## Hg8 Mg7 O16 Sn1 [C2/m]
r²SCANh results
crystallographic density Dx: 8.22 g/cm³
decomposition energy ΔEd (compound minus competing phases): 66 meV atom⁻¹

## yttrium titanium oxysulfide (Y2Ti2O5S2) [I4/mmm]
HSE06 results
theoretical electronic band gap: 1.96 eV
measured: band gap = 1.9 eV

## Bi3Ga5O12 [Ia-3d], interstitial H
derived from HSE06, and from the study of a defect (r²SCAN, against HSE06's band edges) results
formation energy of H⁺ with the Fermi level at the H donor level: 1.81 eV

## ordered CdTe0.2S0.8 [I-4m2]
HSE06 results
theoretical direct gap Eg^dir: 1.38 eV
theoretical Eg (with SOC): 1.16 eV
crystallographic density Dx: 4.98 g/cm³
decomposition energy ΔEd (compound minus competing phases): 25 meV atom⁻¹
measured: CdTe0.2S0.8 (alloy, wurtzite, P63mc): optical gap = 2.0 eV (film, direct allowed transition, optical transmission)

## Rh4SnSb [Cmcm]
r2SCAN results
crystallographic density Dx: 11.31 g/cm³
decomposition energy ΔEd (compound minus competing phases): 36 meV atom⁻¹
E_coh: 4.91 eV atom⁻¹
density of states at the Fermi energy: 0.71 per eV per atom

## Co1 Fe5 Ga6 [P2/m]
r2SCAN results
modulus of elasticity in shear: 71 GPa
Young's modulus (Y): 183 GPa

## Li8 Nb7 O24 Ta1 [R3]
PBE0 results
V/N: 10.5 Å3/atom

## UReB4 [Pbam]
r²SCAN+rVV10 results
modulus of elasticity in shear: 220 GPa
Young's modulus (Y): 515 GPa

## Bi3 In1 Se6 [R3m]
vdW-DF-cx results
magnetic moment: 0.00 μ_B/atom

## Cu6 Nb1 Ta1 Te8 [P-4m2]
r²SCAN+rVV10 results
formation energy: -0.31 eV atom⁻¹

## Co1 Ni1 Si1 [Pnma]
r2SCAN results
formation energy: -0.41 eV atom⁻¹

## Co3 Fe2 Ga1 [P-3m1]
r2SCAN results
modulus of elasticity in shear: 113 GPa
Young's modulus (Y): 286 GPa